[rev-vdW-DF2] Mo(110) with adsorbed C₆H₆: shortest C-Mo distance (adsorbate C, surface Mo) = 2.20 Å, maximum C-C bond length within the adsorbate = 1.46 Å
[rev-vdW-DF2] HCN on Si-terminated Mo₅Si₃(110): shortest C-Mo distance (adsorbate C, surface Mo) = 2.14 Å, shortest N-Si distance (adsorbate N, surface Si) = 1.75 Å, shortest N-Mo distance (adsorbate N, surface Mo) = 2.17 Å, intra-adsorbate C–H bond length = 1.09 Å, intra-adsorbate C–N bond length = 1.36 Å
[vdW-DF2] MeCHO adsorbed on bare β-Mo2N(001), coverage 0.69 × 10¹⁴ cm⁻², molecular state (remark: the surface is metastable, as it has a lower form): shortest adsorbate–surface C–Mo distance = 2.29 Å